1. SnSi2GeO8 in #1: r2SCAN+D3(BJ) (remark: doubtful: it includes the strain energy of another functional's geometry) formation energy -2.3 eV atom⁻¹
2. Co3Cu2 in #12: PBEsol formation energy 0.1 eV atom⁻¹
3. Zn3Pb in #221: r²SCAN (remark: doubtful: it includes the strain energy of another functional's geometry) formation energy 0.3 eV atom⁻¹
4. Cd5HgS6 in #6: MACE-MPA-0+D3(BJ) (machine-learned potential) formation energy -0.6 eV atom⁻¹
5. BiSbTe3 in #160, two-dimensional crystal, 1 layer: PBE+D3(BJ) formation energy -0.1 eV atom⁻¹
6. HfZrN2I2 in #160, two-dimensional crystal, 1 layer: optB88-vdW (remark: doubtful: it includes the strain energy of another functional's geometry) formation energy -1.7 eV atom⁻¹
7. In5GaSb3As3 in Cm: SevenNet-l3i5+D3(BJ) (machine-learned potential) formation energy -0.1 eV atom⁻¹
8. Ti2CN in #166: PBEsol formation energy -1.5 eV atom⁻¹
9. Y2Cl3 in C2/m: PET-MAD-S 1.6 (machine-learned potential) formation energy -2.2 eV atom⁻¹
10. HfTi2Zr3N4 in #8: PBEsol formation energy -1.5 eV atom⁻¹
11. NbMn in R-3m: MACE-MPA-0 (machine-learned potential) formation energy 0.3 eV atom⁻¹
12. rucklidgeite (PbBi2Te4), two-dimensional crystal, 1 layer: rev-vdW-DF2 formation energy -0.2 eV atom⁻¹
13. PtNiAl2 in Pmn21: PBE formation energy -0.7 eV atom⁻¹
14. Cs2Pt3S4 in #69: PET-OMat-S (machine-learned potential) formation energy -0.8 eV atom⁻¹
15. In4GaPAs4 in #119: MACE-MPA-0 (machine-learned potential) formation energy -0.3 eV atom⁻¹
16. LuSiGeNbO8 in #119: WC (remark: doubtful: it includes the strain energy of another functional's geometry) formation energy -2.6 eV atom⁻¹
17. MgCdZn2O4 in #156: MACE-MPA-0 (machine-learned potential) formation energy -1.7 eV atom⁻¹
18. Ta2NbN3 in #189: PBE (remark: doubtful: it includes the strain energy of another functional's geometry) formation energy -1.3 eV atom⁻¹
19. LiGaO2 in #92: PBE formation energy -2.0 eV atom⁻¹
20. Ga4Lu3InO12 in #146: PBEsol formation energy -2.4 eV atom⁻¹
21. HfZr3N4 in #221: revTPSS formation energy -1.9 eV atom⁻¹
22. Sb2SeTe2 in Pm, sheet, 1 layer: PBE+D3(BJ) formation energy -0.1 eV atom⁻¹
23. Pb4S2SeTe in Cm: PBE formation energy -0.5 eV atom⁻¹
24. InGaAl2N4 in #156: PBE formation energy -0.7 eV atom⁻¹